{"compound": "CoSi2", "space_group": "Fm-3m", "system": "(311) surface, fluorite-type structure, 16.0 Å slab, relaxed in the 1×1 cell, cut between atomic planes 0.40 Å apart, with Co outermost on one side and Si on the other, on the side cut with Si outermost, for the Si atom 1.39 Å below the outermost atom", "method": "r2SCAN", "remark": "may be of another magnetic state; r2SCAN probably overstates the clean faces' magnetism", "atomic displacement along the outward surface normal from the bulk-truncated position [Å]": 0.02, "in-plane displacement from the bulk position [Å]": 0.02, "QTAIM atomic charge [e]": 0.44, "shortest Si-Co interatomic distance [Å]": 2.252}
{"compound": "the reaction SiCl2SiCl3* → SiCl3* + SiCl2* on Si-terminated PtSi(011) (axes b < a < c)", "method": "rev-vdW-DF2", "remark": "the saddle is mainly another motion than the bond's breaking; further bonds break past the saddle", "stretched Si–Si distance of the dissociating bond in the transition state [Å]": 2.49, "magnitude of the TS imaginary frequency with the slab atoms held fixed [cm⁻¹]": 24, "Q_ads^TS (Bader, net) [e]": -0.32, "ZPVE correction to the forward barrier height [eV]": -0.04}